Computed values

Compound, System, Theory, Remark, Result
"loss of one H atom from adsorbed CCCHCHO to the Rh(100) surface, leaving CCCHCO* and H*", -, RPBE//rev-vdW-DF2, -, "forward barrier Ea,fwd, referenced to the adsorbed reactant 0.67 eV"
adsorbed AlCl₂I → adsorbed AlCl₂ + adsorbed I on θ-CuAl₂(101) with Al/Cu termination, -, optB88-vdW//rev-vdW-DF2, the same calculation in rev-vdW-DF2 missed its lab check, "forward barrier Ea,fwd, referenced to the adsorbed reactant 0.12 eV; apparent activation energy relative to the gas-phase reactant -1.60 eV"
the reaction N2H4* → NH2NH* + H* on Mo(110) precovered with 2.3 acac per nm², "1.75 nm² cell, acac: acetylacetonate", r2SCAN+rVV10//rev-vdW-DF2, the same calculation in rev-vdW-DF2 missed its lab check on clean surfaces' barriers; the layer has a lower arrangement that the search missed, "forward barrier Ea,fwd, referenced to the adsorbed reactant 1.01 eV; Ea,rev (from separately adsorbed products) 2.08 eV"
CH₃CH(CH₃)NCHCH(ads) → CH₃C(CH₃)NCHCH(ads) + H(ads) on Al-terminated NiAl(100), -, rev-vdW-DF2, this method missed its lab check, "forward barrier Ea,fwd, referenced to the adsorbed reactant 0.87 eV"
HCOOH* → CHOH* + O* on Ru(0001) with 3.1 Me-amd per nm², "1.59 nm² cell, Me-amd: N,N'-dimethylacetamidinate", r2SCAN+rVV10//rev-vdW-DF2, the same calculation in rev-vdW-DF2 missed its lab check on clean surfaces' barriers, "forward barrier Ea,fwd, referenced to the adsorbed reactant 0.80 eV; apparent activation energy relative to the gas-phase reactant 0.22 eV"
scission of surface-bound SiH(CH₃)₃ into surface-bound SiH(CH₃)₂ and CH₃ on Ir(111) predosed with Cl to 7.8 atoms/nm², 1.03 nm² cell, r2SCAN+rVV10//rev-vdW-DF2, "the same calculation in rev-vdW-DF2 missed its lab check on clean surfaces' barriers; the saddle has no imaginary mode on a rigid slab; the layer rearranges into a higher form than its reference, and a lower one may exist; the search may have missed a lower arrangement of the layer; the saddle is mainly another motion than the bond's breaking", "forward barrier Ea,fwd, referenced to the adsorbed reactant 2.77 eV; apparent activation energy relative to the gas-phase reactant 2.41 eV; ETS(covered) − ETS(clean), both relative to the gas phase 1.96 eV"
elementary step *Ni(CH₂CHCH₂)₂ → *Ni(CH₂CHCH₂)(CH₂CHCH) + *H on the Ni/Si-terminated (010) facet of NiSi in the cell setting with b < a < c, -, RPBE//rev-vdW-DF2, -, "forward barrier Ea,fwd, referenced to the adsorbed reactant 1.08 eV; apparent activation energy relative to the gas-phase reactant -0.60 eV"